Ti substituting for Ru at the coincidence interface of RuAl(110) with Ti-terminated TiN(111), most stable site, one solute atom per 1.64 nm², matched at 13:21 surface cells, rotated by 11.3°, TiN strained by 1.7% and -1.2% by r2SCAN (remark: an idealized interface, with no sites tried inside the TiN) => solute-to-nearest-Ru distance for the Ti solute 2.56 Å, solute-to-nearest-Al distance for the Ti solute 2.65 Å, Bader partial charge of the Ti impurity atom 1.22 e, site volume of the Ti solute from Voronoi tessellation 14.3 Å^3